DFT (LDA) run on rutile-structured TiO2 with P-for-Ti and N-for-O substitutions (1 and 1, respectively, per 16-f.u. supercell), lowest arrangement found, stress-free, space group Cm, the ideal rutile cell's axes a ≤ b (remark: not checked against measurements; the rutile cell is partly reconstructed; the rutile cell can't hold a distortion that may lower it; undoped rutile TiO2 comes out much too soft; includes local shifts around the defects) finished: mean polar displacement of Ti along a = 0.010 Å, mean polar displacement of Ti along b = 0.040 Å, mean polar displacement of Ti along c = 0.000 Å
r²SCAN with semicore states run on amorphous Ga-Zn-O with Ga:Zn = 1:5, Zn atom (bonded to 4 O at 1.89 to 2.11 Å) (the highest in coupling of 3 such), defect-free, quenched sample 3 (remark: such values missed their lab check; a learned potential made the glass) finished: quadrupole coupling C_Q of ⁶⁷Zn = 26.0 MHz
rev-vdW-DF2 on r²SCAN+rVV10 geometries run on TiSi2O6 in non-crystalline form, reaction Si-O + NH3 → Si-NH2 + H-O of one molecule with one Si-O bond, at one 1.61 Å bond picked as typical, with the attacked Si bonded to 4 O, and the leaving O to 2 Si at an angle of 134° to the bond (remark: barely checked against measurements; a learned potential made the glass; other bonds change too; probably about 0.2 eV too low, to judge by coupled cluster on molecules; the search is unsure in glasses with a metal; includes the molecule's move from another atom, where it may react more easily; the attacked bond doesn't fully break) finished: activation barrier (from the molecule's lowest state beside the bond) = 2.60 eV
PBEsol ΔSCF on r²SCAN+rVV10 geometries run on hydroxylated wurtzite ZnO(0001) (5.6 bridging OH/nm²), C atom (in C6H15InN; bonded to 2 H and 2 C) of the adsorbed product of the step O-H* + InMe2(dmp) → O-InMe(dmp)* + CH4 (dmp = 3-dimethylaminopropyl), coverage 0.92 per nm² (remark: not checked against measurements; the slab has an unscreened polarization field; the product may have lower forms) finished: core-level C 1s binding-energy shift (relative to C bonded to 2 H and 2 C in gaseous InMe2(dmp)) = -2.10 eV